DFT results

- Rh3CoMg2Ca4 (C2, no. 5): DFT (PBEsol) alloy formation enthalpy from the Immm parent compounds Ca2MgRh2 and Ca2MgCo2 2.052 meV per atom, ν_VRH 0.309, longitudinal sound velocity vl (polycrystalline) 4.659 km/s, speed of sound (shear waves, polycrystal) 2.449 km/s, θD from the mean sound velocity 296.7 K
- RhCoMgCa2 (C2/c, no. 15): hybrid DFT (HSE06) (remark: doubtful: the cell and its end members may not have kept one structure) alloy formation enthalpy from the Immm parent compounds Ca2MgRh2 and Ca2MgCo2 -80.50 meV per atom